First-principles data

When NH2NH adsorbed on the Ir(111) surface with 1.2 preadsorbed EtCp ligands per nm² (1.61 nm² of surface per periodic cell) is calculated with r2SCAN+rVV10//rev-vdW-DF2 (remark: the same calculation in rev-vdW-DF2 missed its lab check on clean surfaces; the clean surface's cell may differ in width), the adsorption energy penalty vs. the clean surface (positive = weaker binding) is 0.41 eV. We ran rev-vdW-DF2 on Si2H6 adsorbed on the Si-terminated NbSi2(10-12) surface precovered with 13.7 Si atoms/nm² (1.53 nm² of surface per periodic cell) (remark: this method missed its lab check on clean surfaces; an adsorbed state may be short-lived; it may split as it lands; the layer has a lower arrangement that the search missed; it binds differently on the clean surface) and found that its adsorption energy penalty vs. the clean surface (positive = weaker binding) is 0.53 eV. We ran optB88-vdW//rev-vdW-DF2 on SiH3Cl adsorbed on Si-terminated CoSi2(111) precovered with 2.7 Me-amd per nm² (1.49 nm² cell, Me-amd: N,N'-dimethylacetamidinate) (remark: the same calculation in rev-vdW-DF2 missed its lab check on clean surfaces; the layer has a lower arrangement that the search missed; the clean surface's cell may differ in width) and found that its adsorption energy penalty vs. the clean surface (positive = weaker binding) is -0.30 eV. When SiH3SiHSiH3 on CH3-covered, Si-terminated TaSi2(10-12) (CH3 coverage 7.9 nm⁻²) (1.53 nm² of surface per periodic cell) is calculated with rev-vdW-DF2 (remark: this method missed its lab check on clean surfaces; the surface itself rearranges; the layer rearranges into a higher form than its reference, and a lower one may exist; an adsorbed state may be short-lived; an adsorbate has partly split; the layer has a lower arrangement that the search missed), the adsorption energy penalty vs. the clean surface (positive = weaker binding) is 1.54 eV. We ran rev-vdW-DF2 on chd adsorbed on Ru(0001) precovered with 1.9 (Cp) per nm² (1.59 nm² cell, chd: 1,3-cyclohexadiene) (remark: this method missed its lab check on clean surfaces; the clean surface's cell may differ in width) and found that its adsorption energy penalty vs. the clean surface (positive = weaker binding) is 0.42 eV. When SiH3CH3/IrSi(011) (b < a < c setting, Si-terminated) with 7.6 Si/nm² preadsorbed (1.57 nm² of surface per periodic cell) is calculated with r2SCAN+rVV10//rev-vdW-DF2 (remark: the same calculation in rev-vdW-DF2 missed its lab check on clean surfaces; it may split as it lands), the adsorption energy penalty vs. the clean surface (positive = weaker binding) is 0.09 eV. We ran rev-vdW-DF2 on MoHCp(CO)3 adsorbed on Mo(110) precovered with 11.4 O per nm² (1.75 nm² cell) (remark: this method missed its lab check on clean surfaces; a bond is so stretched that an adsorbate may be little more than its pieces; it may split as it lands; an adsorbed state may be short-lived; the layer has a lower arrangement that the search missed) and found that its adsorption energy penalty vs. the clean surface (positive = weaker binding) is 2.58 eV. We ran RPBE//rev-vdW-DF2 on SiH2Cl2 on EtCp-precovered (1.9 nm⁻²) Ni/Si-terminated NiSi(111) (1.54 nm² of surface per periodic cell) (remark: the same calculation in rev-vdW-DF2 missed its lab check on clean surfaces; an adsorbed state may be short-lived; the clean surface's cell may differ in width) and found that its adsorption energy penalty vs. the clean surface (positive = weaker binding) is 0.10 eV. We ran RPBE//rev-vdW-DF2 on Ti(CH3)Cl3 adsorbed on Al-terminated γ-TiAl(110) precovered with 17.5 Al per nm² (1.37 nm² of surface per periodic cell) (remark: the same calculation in rev-vdW-DF2 missed its lab check on clean surfaces; it binds differently on the clean surface) and found that its adsorption energy penalty vs. the clean surface (positive = weaker binding) is 1.36 eV. When SiH3SiHSiH3 adsorbed on a Co/Si-terminated CoSi(100) slab already carrying 0.6 iPr-dad per nm² (1.56 nm² cell, iPr-dad: 1,4-diisopropyl-1,4-diazabutadiene) is calculated with RPBE//rev-vdW-DF2 (remark: the same calculation in rev-vdW-DF2 missed its lab check on clean surfaces; the clean surface's cell may differ in width), the adsorption energy penalty vs. the clean surface (positive = weaker binding) is 0.20 eV. When OOH on the (111) surface of rhodium precovered with 3.0 PF3 species per nm² (1.01 nm² of surface per periodic cell) is calculated with RPBE//rev-vdW-DF2 (remark: the same calculation in rev-vdW-DF2 missed its lab check on clean surfaces; an adsorbed state may be short-lived; a bond is so stretched that an adsorbate may be little more than its pieces; includes a transfer of charge that depends on the cell, and is probably overstated), the adsorption energy penalty vs. the clean surface (positive = weaker binding) is 0.06 eV. We ran RPBE//rev-vdW-DF2 on NiCp adsorbed on Si-terminated NiSi2(111) precovered with 15.6 Ni per nm² (1.15 nm² of surface per periodic cell) (remark: the same calculation in rev-vdW-DF2 missed its lab check on clean surfaces; it binds differently on the clean surface) and found that its adsorption energy penalty vs. the clean surface (positive = weaker binding) is 0.09 eV. We ran optB88-vdW//rev-vdW-DF2 on Al(CH3)2 on Al-terminated RuAl(100) with 14.9 F atoms per nm² preadsorbed (1.07 nm² of surface per periodic cell) (remark: the same calculation in rev-vdW-DF2 missed its lab check on clean surfaces; the surface itself rearranges; it binds differently on the clean surface) and found that its adsorption energy penalty vs. the clean surface (positive = weaker binding) is -1.99 eV. We ran rev-vdW-DF2 on MoF5 adsorbed on (112)-oriented, Si-terminated tetragonal MoSi2 after prior adsorption of 14.5 F atoms/nm² (1.24 nm² of surface per periodic cell) (remark: this method missed its lab check on clean surfaces; the surface itself rearranges; the layer rearranges into a lower form than its reference; an adsorbed state may be short-lived; it may split as it lands; the layer has a lower arrangement that the search missed; may include a further rebuilding of the surface; it binds differently on the clean surface) and found that its adsorption energy penalty vs. the clean surface (positive = weaker binding) is 2.03 eV. When HCl adsorbed on Si-terminated MnP-type RhSi(011) (axes b < a < c) precovered with 8.8 Cl per nm² (1.58 nm² cell) is calculated with optB88-vdW//rev-vdW-DF2 (remark: the same calculation in rev-vdW-DF2 missed its lab check on clean surfaces; it binds differently on the clean surface), the adsorption energy penalty vs. the clean surface (positive = weaker binding) is 0.13 eV. When CH4 adsorbed on Al-terminated Al3Ta(110) precovered with 17.9 Ta per nm² (1.4 nm² cell) is calculated with optB88-vdW//rev-vdW-DF2 (remark: the same calculation in rev-vdW-DF2 missed its lab check on clean surfaces; it binds differently on the clean surface), the adsorption energy penalty vs. the clean surface (positive = weaker binding) is -0.14 eV. We ran RPBE//rev-vdW-DF2 on RhCl(CO)2 adsorbed on the C2H5-precovered (4.0 nm⁻²), Al/Rh-terminated RhAl(110) surface (1.01 nm² of surface per periodic cell) (remark: the same calculation in rev-vdW-DF2 missed its lab check on clean surfaces; an adsorbed state may be short-lived; it may split as it lands) and found that its adsorption energy penalty vs. the clean surface (positive = weaker binding) is 0.99 eV. We ran RPBE//rev-vdW-DF2 on SiH3CH3 coadsorbed with a pre-existing CH3 adlayer (10.3 per nm²) on Si-terminated C54-TiSi2(111) (1.36 nm² of surface per periodic cell) (remark: the same calculation in rev-vdW-DF2 missed its lab check on clean surfaces; the surface itself rearranges; the layer rearranges into a lower form than its reference; the layer has a lower arrangement that the search missed; may include a further rebuilding of the surface; it binds differently on the clean surface) and found that its adsorption energy penalty vs. the clean surface (positive = weaker binding) is -0.05 eV. We ran RPBE//rev-vdW-DF2 on IrCl(CO)3_ad on the IrAl(110) facet terminated by both Al and Ir in the presence of 3.9 preadsorbed aluminum atoms per nm² (1.02 nm² of surface per periodic cell) (remark: the same calculation in rev-vdW-DF2 missed its lab check on clean surfaces; an adsorbed state may be short-lived; it may split as it lands; the clean surface was searched harder than the layer) and found that its adsorption energy penalty vs. the clean surface (positive = weaker binding) is -0.69 eV. When Ni(CO)4_ad on the NiAl(110) facet terminated by both Al and Ni in the presence of 12.8 preadsorbed aluminum atoms per nm² (0.94 nm² of surface per periodic cell) is calculated with RPBE//rev-vdW-DF2 (remark: the same calculation in rev-vdW-DF2 missed its lab check on clean surfaces; the surface itself rearranges; an adsorbed state may be short-lived; the clean surface was searched harder than the layer), the adsorption energy penalty vs. the clean surface (positive = weaker binding) is 1.01 eV. We ran RPBE//rev-vdW-DF2 on CH3 adsorbed on Al-terminated θ-CuAl2(001) precovered with 2.2 Me-amd per nm² (1.83 nm² cell, Me-amd: N,N'-dimethylacetamidinate) (remark: the same calculation in rev-vdW-DF2 missed its lab check on clean surfaces; the layer has a lower arrangement that the search missed; the clean surface's cell may differ in width) and found that its adsorption energy penalty vs. the clean surface (positive = weaker binding) is 0.19 eV.